First-principles data

HfO2 (Pca21), (Ti_Hf–C_O) defect complex, charge +1, spin 1/2, on the O site with 3 Hf at a mean 2.10 Å, about C1 symmetry, nucleus: O with 1 C at 1.41 Å, 2 Hf at 2.18 to 2.42 Å and 1 Ti at 2.20 Å, 1.41 Å from the atom with the most spin by DD-PBE0 on HSE06 geometries (remark: this charge is never the stable one; the electron may be partly the host's own) => ¹⁷O A_iso -8.26 MHz, electron–nuclear dipolar coupling constant T for ¹⁷O (A∥ = A_iso + 2T) -14.2 MHz, ¹⁷O quadrupolar coupling constant C_Q -6.49 MHz, spin density integrated over the atom's Voronoi cell 0.088 electrons
corundum (Al2O3), (Zr_Al–Y_Al) defect complex, charge -1, spin 1, about C1 symmetry, nucleus: O with 3 Al at 1.82 to 2.06 Å and 1 Y at 2.23 Å, 3.34 Å from the atom with the most spin by DD-PBE0 on HSE06 geometries => ¹⁷O A_iso -4.81 MHz, electron–nuclear dipolar coupling constant T for ¹⁷O (A∥ = A_iso + 2T) -1.45 MHz, ¹⁷O quadrupolar coupling constant C_Q 3.22 MHz, spin density integrated over the atom's Voronoi cell 0.040 electrons
monoclinic ZrO2 (P21/c), Ru_Zr center, charge +2, spin 1, about C1 symmetry, nucleus: O with 1 Ru at 1.99 Å and 2 Zr at 2.12 to 2.13 Å, 1.99 Å from the atom with the most spin by HSE06 (remark: the ground state is unsure) => ¹⁷O A_iso -4.43 MHz, electron–nuclear dipolar coupling constant T for ¹⁷O (A∥ = A_iso + 2T) -4.18 MHz, ¹⁷O quadrupolar coupling constant C_Q -6.60 MHz, asymmetry parameter of the electric-field-gradient (EFG) tensor 0.23, spin density integrated over the atom's Voronoi cell 0.038 electrons, spin-up minus spin-down s occupation in the atom's PAW sphere 0.001 electrons